Computed values

| Formula | Symmetry | Method | Result |
|---|---|---|---|
| HfCrFe | Imma | r2SCAN meta-GGA | ε2^inter(3 eV) 18; ε2^inter(5 eV) 8.7 |
| Zr₅Si₂As | I4/mcm, No. 140 | r2SCAN meta-GGA | per-atom electron population of the occupied As(4p) states 3.7; occupied As 4p band center relative to the Fermi level -3.69 eV |
| Ni₄PdPt₄ | I4/mmm, No. 139 | r2SCAN meta-GGA | minimum Ni–Ni interatomic distance 2.47 angstrom; dNN(Ni–Pt) 2.62 angstrom; dNN(Pd–Pt) 2.72 angstrom |
| AgAuTe2S2 | P2/c | r2SCAN+rVV10 | per-atom electron population of the occupied Ag(4d) states 9.8; occupied Ag 4d band center relative to the Fermi level -4.08 eV; per-atom electron population of the occupied Au(5d) states 9.4; occupied Au 5d band center relative to the Fermi level -5.21 eV; per-atom electron population of the occupied Te(5s) states 1.9; occupied Te 5s band center relative to the Fermi level -11.50 eV |
| K₂Gd₂Sb₂Se₉ | C2/m, No. 12 | r2SCAN+rVV10 | average Bader volume of K 20.9 Å^3; average Bader volume of Gd 17.1 Å^3; average Bader volume of Sb 23.2 Å^3; average Bader volume of Se 32.6 Å^3 |
| Rb4Cu3PuCl12 | Fmmm | r2SCAN+U+rVV10 | Fermi-level DOS projected onto Cu 3d orbitals (per eV per Cu atom) 0.052; Fermi-level DOS projected onto Pu 6d orbitals (per eV per Pu atom) 0.001; Fermi-level DOS projected onto Pu 5f orbitals (per eV per Pu atom) 1.04; Fermi-level DOS projected onto Cl 3p orbitals (per eV per Cl atom) 0.021 |
| BaAgSn₃ | I4mm, No. 107 | r2SCAN meta-GGA | worst-axis ρ0λ 86.2 ×10⁻¹⁶ Ω m² |
| Rb₂Na₄Be₂O₅ | P4₂/mnm, No. 136 | r2SCAN meta-GGA | per-atom electron population of the occupied Rb(4p) states 5.9; centroid of the occupied Rb 4p PDOS (E_VBM = 0) -10.38 eV; per-atom electron population of the occupied O(2p) states 5.3; centroid of the occupied O 2p PDOS (E_VBM = 0) -1.37 eV |